Q: What does r2SCAN+rVV10 give for TaN₂H (R3m, no. 160)?
A: The incompressibility is 98 GPa.

Task: estimate the r2SCAN+U result for Cs9K3Mn2W4O24 (P1) (remark: the magnetic order is undecided).
Answer: total magnetic moment per atom 0.05 Bohr magnetons per atom

Task: estimate the r2SCAN+rVV10 result for GdSb₈(BF₃)₂(BF₄)₅F₃₈ (Cm, no. 8).
Answer: volume 13.6 A^3/atom

Task: estimate the a learned potential, on a structure that the potential relaxed and DFT didn't result for LaNiGe (P4/nmm, no. 129).
Answer: mean atomic volume of the structure optimised with a machine-learned potential and not with DFT 20.55 A^3/atom, formation energy from a machine-learning potential on its own relaxed structure without DFT relaxation -0.725 eV per atom and ΔE_MLIP vs. competing phases (MLIP-relaxed, not DFT-relaxed) 32 meV/atom